## La3Pd4Ge4 (Immm), (112) surface
r²SCAN results
surface energy: 1.12 J m-2